Calculated properties

Q: What does DD-r²SCANH give for ordered In0.5Al0.5P0.5As0.5 [P1, no. 1]?
A: The theoretical widest gap near the Fermi level is 2.006 eV and the theoretical gap between filled and empty levels is 2.006 eV.

Q: What does HISS give for a neutral Hf vacancy (site 2 of 3) in Hf3ZrS6Se2 [P3m1] (48-atom cell)?
A: The theoretical widest gap near the Fermi level is 1.572 eV and the theoretical gap between filled and empty levels is 1.572 eV.

Task: estimate the HLE17 result for silver tricyanomethanide (AgC4N3) [Ima2, no. 46].
Answer: theoretical widest gap near the Fermi level 3.968 eV and theoretical gap between filled and empty levels 3.968 eV

Q: What does TASK give for an As substitutional on Se in ordered ZnSe0.25Te0.75 [P-43m, no. 215] (1 out of 4)?
A: The theoretical widest gap near the Fermi level is 2.366 eV and the theoretical gap between filled and empty levels is 0.000 eV.

Q: What does DFT-HSE06 give for an In substitutional on Zn in ordered Cd0.5Zn0.5Se0.5Te0.5 [Cc, no. 9] (1 out of 8) (remark: doubtful: the k-mesh, or the interpolation on it, may be too coarse)?
A: The theoretical widest gap near the Fermi level is 1.283 eV.

Task: estimate the DFT-HSE06 result for a neutral Na self-interstitial in Cs2NaTlF6 [Fm-3m, no. 225] (cell size N_atoms = 40) (remark: doubtful).
Answer: theoretical widest gap near the Fermi level 4.571 eV, net spin moment of the cell 1 μB and largest spin moment on one atom 0.201 μB

Q: What does HSEsol give for In2AlP2Sb [Cm, no. 8]?
A: The theoretical widest gap near the Fermi level is 1.381 eV and the theoretical gap between filled and empty levels is 1.381 eV.

Task: estimate the DSH result for a Ti substitutional on vanadium in Ca2VO3 [C2/m, no. 12] (1 out of 8).
Answer: theoretical widest gap near the Fermi level 2.701 eV, theoretical gap between filled and empty levels 2.701 eV, net spin moment of the cell 1 μB and largest spin moment on one atom 2.464 μB